DFT results

We ran DD-PBE0 on O_i in a-In-Ga-Zn-O (In:Ga:Zn = 3:1:1) (where, in charge state 0, a peroxide bond joins an O lying 2.23 and 2.26 Å from two In atoms to an O lying 2.08 Å from In and 2.14 Å from Ga) (remark: a learned potential made the glass; not checked against measurements, and a related check on crystals missed; a single hole may be bound too weakly; one site in one model; includes a lasting rearrangement of the glass) and found that its (-1/0) thermodynamic transition level below the conduction band edge is 0.18 eV, its (-2/-1) thermodynamic transition level below the conduction band edge is 1.38 eV and its (-2/-1) thermodynamic transition level above the valence band edge is 1.80 eV.
We ran DD-PBE0 on an interstitial O2 molecule in amorphous In-Zn oxide (In:Zn = 1:1) (at a site beside a void where it rests at charge 0 as a triplet O2 molecule, with O bonded to In at 2.58 Å, and O bonded to Zn at 2.19 Å) (remark: a learned potential made the glass; not checked against measurements, and a related check on crystals missed; one site in one model; includes a lasting rearrangement of the glass) and found that its (-2/-1) thermodynamic transition level below the conduction band edge is 0.32 eV.
We ran HISS on interstitial O in amorphous In-Ga-Zn oxide (In:Ga:Zn = 1:1:2) (at a site where it rests at charge 0 as a peroxide ion, with O bonded to Ga at 1.97 Å, Ga at 2.05 Å, and O bonded to Ga at 1.92 Å, Zn at 1.95 Å) (remark: a learned potential made the glass; not checked against measurements, and a related check on crystals missed; one site in one model; includes a lasting rearrangement of the glass) and found that its (-2/0) thermodynamic transition level below the conduction band edge is 1.21 eV.
We ran HISS on V_O defect in amorphous In-Ga-Zn oxide, In/Ga/Zn = 5/1/3 (sample-averaged value) (remark: a learned potential made the glass; not checked against measurements; some of its traps are shallow in r2SCAN, and may ionise in a larger cell) and found that its E_C − ε(+2/0) with each charge state at its lowest-energy site is -0.20 eV.
When H_i in a-In-Sn-O (In:Sn = 9:1) (sample-averaged value) is calculated with HSE06 (relaxed in HSE06) (remark: a learned potential made the glass; not checked against measurements; the RPA puts such levels lower in energy; some of its traps are shallow in r2SCAN, and may ionise in a larger cell), the E_C − ε(+1/-1) with each charge state at its lowest-energy site is -1.11 eV.
When H_i in a-In-Mg-O (In:Mg = 5:1) (sample #2, 145 atoms) is calculated with HSE06 (relaxed in HSE06) (remark: a learned potential made the glass; not checked against measurements; the RPA puts such levels lower in energy), the charge transition level ε(+1/-1) below the CBM using the lowest-energy site of each charge state (-1 state restricted to the hydride) is -1.21 eV and the E_C − ε(+1/-1) with each charge state at its lowest-energy site is -0.76 eV.
When O_i in a-In-Ga-Zn-O (In:Ga:Zn = 2:1:2) (at a site where it rests at charge 0 as a peroxide ion, with O bonded to Ga at 1.97 Å, In at 2.24 Å, and O bonded to Zn at 1.98 Å, Zn at 2.00 Å, Zn at 2.43 Å) is calculated with HISS (remark: a learned potential made the glass; not checked against measurements, and a related check on crystals missed; a single hole may be bound too weakly; one site in one model; includes a lasting rearrangement of the glass), the (-1/0) thermodynamic transition level below the conduction band edge is 0.81 eV and the (-1/0) thermodynamic transition level above the valence band edge is 2.33 eV.
We ran HSE06 on interstitial O in amorphous In-Ga oxide (In:Ga = 1:5) (at a site where it rests at charge 0 as a peroxide ion, with O bonded to Ga at 2.00 Å, Ga at 2.09 Å, and O bonded to Ga at 1.87 Å, Ga at 1.99 Å) (remark: a learned potential made the glass; not checked against measurements, and a related check on crystals missed; a single hole may be bound too weakly; one site in one model) and found that its (-2/-1) thermodynamic transition level below the conduction band edge is 1.94 eV and its (-2/-1) thermodynamic transition level above the valence band edge is 1.26 eV.
We ran r2SCAN+rVV10 with spin–orbit coupling on substitutional Zr on the B site (Zr_B) in freestanding monolayer h-BN (remark: the conduction band edge is a weakly bound state; such values missed their lab check) and found that its (0/+1) thermodynamic transition level below the conduction band edge is 3.66 eV.
We ran rev-vdW-DF2 on a vacancy of W beside an adatom of H in free-standing monolayer 2H-WSe2 (remark: such values missed their lab check) and found that its (-2/-1) thermodynamic transition level below the conduction band edge is -0.24 eV.
When interstitial O in amorphous In-Ga-Zn oxide (In:Ga:Zn = 10:1:1) (at a site where it rests at charge 0 as a peroxide ion, with O bonded to In at 2.12 Å, Ga at 2.15 Å, and O bonded to In at 2.17 Å, In at 2.18 Å) is calculated with HISS (remark: a learned potential made the glass; not checked against measurements, and a related check on crystals missed; a single hole may be bound too weakly; one site in one model; includes a lasting rearrangement of the glass; a lower form of another sort isn't counted), the (-2/-1) thermodynamic transition level below the conduction band edge is 1.34 eV and the (-2/-1) thermodynamic transition level above the valence band edge is 1.57 eV.
We ran HISS on O interstitial defect in amorphous InGaZnO4 (at a site where it rests at charge 0 as a peroxide ion, with O bonded to In at 2.22 Å, and O bonded to Ga at 1.92 Å, Ga at 2.08 Å, In at 2.39 Å) (remark: a learned potential made the glass; not checked against measurements, and a related check on crystals missed; a single hole may be bound too weakly; one site in one model; a lower form exists; includes a lasting rearrangement of the glass) and found that its (-2/-1) thermodynamic transition level below the conduction band edge is 1.75 eV and its (-2/-1) thermodynamic transition level above the valence band edge is 1.80 eV.
We ran DD-PBE0 on self-trapped holes (a peroxide at charge +2) in amorphous In-Ga-Zn oxide (In:Ga:Zn = 2:3:1) (on atoms up to a few Å from a valence-band-edge O atom initially bound to Ga at 1.90 Å, Zn at 1.96 Å and In at 2.09 Å) (remark: a learned potential made the glass; not checked against measurements, and a related check on crystals missed; a single hole may be bound too weakly; one site in one model) and found that its (+1/+2) thermodynamic transition level below the conduction band edge is 1.53 eV and its (+1/+2) thermodynamic transition level above the valence band edge is 2.32 eV.
When the point defect H_i in hexagonal GeO2 is calculated with HSE06 (remark: the host's gap may be too narrow; not checked against measurements), the (-1/+1) thermodynamic transition level below the conduction band edge is 0.53 eV.
When fluorine incorporated in place of oxygen in an amorphous Ga-Zn-O network (Ga-to-Zn ratio of 5 to 1) (at the oxygen site whose three bonds to gallium measured 1.84, 1.88 and 1.90 Å before defect formation) is calculated with HISS (remark: a learned potential made the glass; not checked against measurements; one site in one model; includes a lasting rearrangement of the glass), the (-1/+1) thermodynamic transition level below the conduction band edge is 0.34 eV.
We ran HSE06 (relaxed in HSE06) on O_i in a-In-Ga-Zn-O (In:Ga:Zn = 4:2:3) (at a site where it rests at charge 0 as a peroxide ion, with O bonded to In at 2.14 Å, In at 2.25 Å, In at 2.34 Å, and O bonded to In at 2.15 Å) (remark: a learned potential made the glass; not checked against measurements, and a related check on crystals missed; one site in one model; includes a lasting rearrangement of the glass) and found that its (-2/-1) thermodynamic transition level below the conduction band edge is 1.02 eV, its (-2/0) thermodynamic transition level above the valence band edge is 1.60 eV and its (-2/-1) thermodynamic transition level above the valence band edge is 1.25 eV.